{"compound": "the aqueous cleavage of the Si-Si bond of Si(SiH3)2(OH)-SiH3 (a cluster model of silicon) by water (helped by H3PO4)", "system": "3 further explicit waters, etchant at 1 mol/L, direct path with no adduct", "method": "ωB97M-V/SMD//B3LYP-D4", "remark": "this method missed its lab check; a structure keeps a stray imaginary mode", "electronic energy of the reactant complex relative to the separated reactants [kJ/mol]": -40.8}
{"compound": "cleavage of the Si–N bond by HF in water for the Si(OH)3-NHCH3 cluster model of SiCN", "system": "3 further explicit waters, etchant at 1 mol/L, associative path", "method": "ωB97M-V/SMD//B3LYP-D4", "remark": "this method missed its lab check", "electronic energy of the reactant complex relative to the separated reactants [kJ/mol]": -77.0, "electronic energy of the first transition state relative to the separated reactants (Si-F forms) [kJ/mol]": -71.9, "electronic energy of the intermediate relative to the separated reactants (adduct) [kJ/mol]": -128.5, "electronic energy of the second transition state relative to the separated reactants (Si-N breaks) [kJ/mol]": -94.0, "electronic energy of the product complex relative to the separated reactants [kJ/mol]": -129.5}
{"compound": "aqueous reaction Si(NH2)2F-NHSiH3 + F⁻ (Si–N cleavage, SiN_x cluster model)", "system": "1 further explicit water, etchant at 1 mol/L, associative path", "method": "ωB97M-V/SMD//B3LYP-D4", "remark": "this method missed its lab check; with so few waters the separated reactants lie too high, so the etchant seems too reactive", "electronic energy of the reactant complex relative to the separated reactants [kJ/mol]": -32.5, "electronic energy of the first transition state relative to the separated reactants (Si-F forms) [kJ/mol]": -15.5, "electronic energy of the intermediate relative to the separated reactants (adduct) [kJ/mol]": -80.0, "electronic energy of the second transition state relative to the separated reactants (Si-N breaks and H transfer) [kJ/mol]": 19.6, "electronic energy of the product complex relative to the separated reactants [kJ/mol]": -96.6}
{"compound": "aqueous cleavage of the Si-H bond of Si(BH3⁻)(SiH3)(OH)-H (a cluster model of silicon with boron) by HF", "system": "3 further explicit waters, etchant at 1 mol/L, associative path", "method": "ωB97M-V/SMD//B3LYP-D4", "remark": "this method missed its lab check", "electronic energy of the reactant complex relative to the separated reactants [kJ/mol]": -31.9, "electronic energy of the first transition state relative to the separated reactants (Si-F forms and H transfer) [kJ/mol]": 32.3, "electronic energy of the intermediate relative to the separated reactants (adduct) [kJ/mol]": 29.4, "electronic energy of the second transition state relative to the separated reactants (Si-H breaks and 3 H transfers) [kJ/mol]": 63.8, "electronic energy of the product complex relative to the separated reactants [kJ/mol]": -113.3}
{"compound": "the aqueous cleavage of the Ga-P bond of Ga(OH)2(H2O)-PH2 (a cluster model of GaP) by water", "system": "4 further explicit waters, in pure water, hydrolysis", "method": "ωB97M-V/SMD//B3LYP-D4", "remark": "this method missed its lab check; includes the metal's uptake of water; the metal may hold too few waters", "electronic energy of the reactant complex relative to the separated reactants [kJ/mol]": -72.7, "electronic energy of the first transition state relative to the separated reactants (2 H transfers) [kJ/mol]": 11.8, "electronic energy of the intermediate relative to the separated reactants (with the bond whole and no new group other than water on the metal) [kJ/mol]": -49.7, "electronic energy of the second transition state relative to the separated reactants (Ga-P breaks) [kJ/mol]": -47.2, "electronic energy of the product complex relative to the separated reactants [kJ/mol]": -60.1}
{"compound": "aqueous cleavage of the Si-C bond of Si(OH)3-CH2NH2 (a cluster model of a low-k film, as made or after a plasma) by HF2⁻", "system": "3 further explicit waters, etchant at 1 mol/L, associative path", "method": "ωB97M-V/SMD//B3LYP-D4", "remark": "this method missed its lab check", "electronic energy of the reactant complex relative to the separated reactants [kJ/mol]": -99.8, "electronic energy of the first transition state relative to the separated reactants (Si-F forms) [kJ/mol]": -77.2, "electronic energy of the intermediate relative to the separated reactants (adduct) [kJ/mol]": -99.3, "electronic energy of the second transition state relative to the separated reactants (Si-C breaks and H transfer) [kJ/mol]": 9.3, "electronic energy of the product complex relative to the separated reactants [kJ/mol]": -193.8}
{"compound": "the aqueous cleavage of the Ge-O bond of Ge(OH)F2-OGe(OH)3 (a cluster model of GeO2) by acid hydrolysis with H3O⁺", "system": "3 further explicit waters, etchant at 1 mol/L, associative path", "method": "ωB97M-V/SMD//B3LYP-D4", "remark": "this method missed its lab check; probably too high, as the hydronium must stay beside the bond", "electronic energy of the reactant complex relative to the separated reactants [kJ/mol]": -47.7, "electronic energy of the first transition state relative to the separated reactants (Ge-O forms) [kJ/mol]": -42.8, "electronic energy of the first intermediate relative to the separated reactants (adduct) [kJ/mol]": -64.1, "electronic energy of the second transition state relative to the separated reactants (Ge-O forms) [kJ/mol]": -37.3, "electronic energy of the second intermediate relative to the separated reactants (adduct) [kJ/mol]": -72.5, "electronic energy of the third transition state relative to the separated reactants (H transfer) [kJ/mol]": -59.6}
{"compound": "aqueous-phase reaction of F⁻ with Si(OH)3-SiH3 (Si cluster model) that breaks the Si-Si bond", "system": "no further explicit waters, etchant at 1 mol/L, associative path", "method": "ωB97M-V/SMD//B3LYP-D4", "remark": "this method missed its lab check; with so few waters the separated reactants lie too high, so the etchant seems too reactive", "electronic energy of the reactant complex relative to the separated reactants [kJ/mol]": -59.3, "electronic energy of the first transition state relative to the separated reactants (Si-F forms) [kJ/mol]": -55.0, "electronic energy of the first intermediate relative to the separated reactants (adduct) [kJ/mol]": -85.7, "electronic energy of the second transition state relative to the separated reactants (Si-Si breaks) [kJ/mol]": -67.0, "electronic energy of the second intermediate relative to the separated reactants (with the bond broken and a new group on the center) [kJ/mol]": -74.3, "electronic energy of the third transition state relative to the separated reactants (H transfer) [kJ/mol]": -63.0}